Q: What does HSE06 give for C₂SSeV₄ (P6̄m2)?
A: The volume is 11.6 Å³/atom.

Task: estimate the LDA result for barium strontium calcium oxide (BaSr₂CaO₄) (Cmmm) (under biaxial strain of -0.8% in the (001) plane).
Answer: computed smallest direct gap 2.577 eV

Task: estimate the PET-OMAD-S (machine-learned potential) result for AlAs₂In₃PSb (Cm).
Answer: volume 27.5 Å³/atom

Q: What does HSE06 give for the Mo-V compound MoV (Pm3̄m)?
A: The formation energy is -0.15 eV/atom.

Q: What does LAK give for tungsten vanadium carbide (W₃VC₄) (Pmm2)?
A: The computed band gap is 0.00 eV.

Q: What does AM05 give for potassium lithium antimonide (KLi₂Sb) (Fm3̄m)?
A: The computed band gap is 1.45 eV.

Task: estimate the rVV10 result for cobalt silicide (CoSi₂) (P4/mmm).
Answer: formation energy -0.22 eV/atom
In the lab, CoSi2 (Fm-3m) shows a formation enthalpy of -24.6 kcal/mol (298 K).

Task: estimate the HSE06 result for Na4Br3Cl (Amm2).
Answer: hole mass (harmonic mean over directions) 2.189 m_e and highest zone-centre vibration of the computed cell 195.2 cm⁻¹

Q: What does HSE06 give for ordered Ti₀.₇₅Hf₀.₂₅ (Amm2) (remark: doubtful: it includes the strain energy of another functional's geometry)?
A: The formation energy is 0.06 eV/atom.

Task: estimate the r2SCAN result for the Ti-Mo compound TiMo₃ (Cmcm) (using the TiV₃ cell parameters).
Answer: density of states within about 0.2 eV of the Fermi level 0.636 states/eV per atom

Q: What does mBEEF give for the Nb-Mo-Ru compound Nb₂MoRu (Fm3̄m)?
A: The formation energy is -0.30 eV/atom.

Q: What does PBEsol give for potassium magnesium antimonide (KMg₄Sb₃) (P4/mmm)?
A: The volume is 29.8 Å³/atom.